First-principles data

amorphous form of InGaZnO4, In atom (with a share of the trapped electrons; neighbours O at 2.01, 2.17 and 2.22 Å; nearest metal In at 2.81 Å; 2.04 Å from the defect) at an O vacancy (charge 0; the missing O was bonded to 3 In and 1 Zn; nearest metals In at 1.5 Å, In at 2.0 Å, In at 2.4 Å, Zn at 2.5 Å and Zn at 3.1 Å) by r2SCAN ΔSCF (remark: not checked against measurements; a learned potential made the glass) -> core-level In 3d binding-energy shift (relative to its element's mean in the defect-free film) -0.47 eV
non-crystalline In–Ga–Zn oxide with [In]:[Ga]:[Zn] = 2:1:1, In atom (with a share of the trapped electrons; neighbours O at 2.07, 2.10 and 2.11 Å; nearest metal In at 2.86 Å; 4.0 Å from the defect) at an O vacancy holding one H (charge -1; as H on metal; the missing O was bonded to 1 In and 2 Ga; nearest metals Ga at 1.9 Å, In at 2.0 Å, Ga at 2.7 Å, Zn at 3.1 Å and Zn at 3.3 Å) by HSE06 ΔSCF on r2SCAN geometries (remark: not checked against measurements; a learned potential made the glass; it may ionize in a larger cell; metals trap two of the electrons, and in HSE06 such forms are almost never as stable as charge +1; without the cell's charged background, about 0.2 eV higher per unit of positive charge) -> core-level In 3d binding-energy shift (relative to its element's mean in the defect-free film) -0.56 eV